Calculated properties

At the r2SCAN-D4/SMD//B3LYP-D4 level, the aqueous cleavage of the Si-Sb bond of SiH2(OH)-SbH2 (a cluster model of antimony-doped silicon) by water (helped by H3PO4) (reactants plus 3 explicit H2O, etchant conc. 1 M, direct non-adduct route) (remark: this method missed its lab check) shows a Gibbs free energy of association of the separated reactants into the reactant complex at 25 °C of 21.1 kJ mol⁻¹, a TS1 Gibbs energy at 25 °C referenced to the separated reactants (silicon–oxygen bond formation, silicon–antimony bond cleavage and hydrogen transfer) of 68.0 kJ mol⁻¹, a ΔG of the intermediate vs. separated reactants (bond broken, new group bound to the center, 25 °C) of 47.1 kJ mol⁻¹, a Gibbs free energy of the second transition state (H transfer) relative to the separated reactants at 25 °C of 48.4 kJ mol⁻¹ and a G(product complex) − G(separated reactants) at 25 °C of -50.2 kJ mol⁻¹.
At the ωB97M-V/SMD//B3LYP-D4 level, the wet-etch step in which liquid water breaks the Si-H bond of the silicon model cluster Si(SiH3)3-H (pure water, 2 explicit water molecules added, direct reaction, no adduct formed) (remark: this method missed its lab check; the change with temperature is unreliable) shows a maximum Gibbs energy rise from the reactants or any minimum to a later transition state at 80 °C of 167.7 kJ mol⁻¹, a decadic logarithm of the Eyring–Polanyi rate per bond in s⁻¹ at 80 °C in neat water of -11.9, a maximum Gibbs energy rise from the reactants or any minimum to a later transition state at 160 °C of 182.0 kJ mol⁻¹ and a decadic logarithm of the Eyring–Polanyi rate per bond in s⁻¹ at 160 °C in neat water of -9.0.
According to DD-RSH-CAM, vanadium (V, which isn't a vacancy) on Cd's site in Mg3CdTe4 in P-43m (an ordered alloy) (remark: spin-orbit coupling matters here, and is left out; less sure for a partly filled d or f shell; this method missed its lab check) has an ε(1+/0) − Ev of 0.75 eV and an Ec − ε(1+/0) of 2.60 eV.
At the optB88-vdW//rev-vdW-DF2 level, the reaction CH3CH2I* → CH3CHI* + H* on Ru(0001) precovered with 2.9 TMM per nm² (1.02 nm² cell, tmm: trimethylenemethane) (remark: the same calculation in rev-vdW-DF2 missed its lab check on clean surfaces' barriers; further bonds break past the saddle) shows an ETS − EIS, with the adsorbed reactant as initial state of 1.70 eV, a transition-state energy relative to the separately adsorbed products of 1.06 eV and a saddle-point energy with respect to the gaseous reactant of 1.23 eV.
At the LAK ΔSCF on r2SCAN geometries level, an In atom (neighbours O at 2.10, 2.14, 2.14 and 2.18 Å; H at 1.90 Å; nearest metal Ga at 3.20 Å; 1.9 Å from the defect) at interstitial H (charge -1; as H on metal; nearest metals In at 1.9 Å, In at 2.1 Å, Ga at 2.8 Å, In at 3.0 Å and Ga at 3.0 Å) in amorphous oxide with a metal composition of In:Ga:Zn = 1:4:1 (remark: not checked against measurements; a learned potential made the glass; usually not the lowest form at this charge; without the cell's charged background, about 0.2 eV higher per unit of positive charge) shows an In 3d core-level binding energy shift relative to the In average in the defect-free film of 0.16 eV.
At the r2SCAN level, N on O's site near the interface of amorphous SiO2 on amorphous InGaZnO4 (1.1 Å into the amorphous InGaZnO4 from interface 2) (remark: one site in one model; one charge is only metastable; the glass itself may hold the carrier; includes a wider rearrangement of the stack; the same calculation in HSE06 missed its lab check) shows a defect level (+1/0) above EV of a-InGaZnO4 of -0.11 eV.
According to HSE06 (relaxed in HSE06), a-In-Hf-Zn-O (In:Hf:Zn = 3:1:2) containing an H_i defect (sample #4 (145 atoms), Fermi level at the CBM, relative to ½H2) (remark: a learned potential made the glass; not checked against measurements) has a formation energy at the most stable site in charge state +1 of -0.74 eV and a formation energy at the energetically preferred site for net charge -1, taking only the hydride form for the -1 state of 0.21 eV.
According to HSE06, Si on Hf's site next to Ti on Hf's site in HfO2 in Pca21 (in its lowest form at each charge) (remark: not checked against measurements) has an ε(0/1−) − Ev of 3.89 eV, a linear pressure coefficient of ε(0/-1) − E_VBM of 4 meV/GPa and a pressure coefficient of the depth of the (0/-1) charge transition level below the conduction band edge of 5 meV/GPa.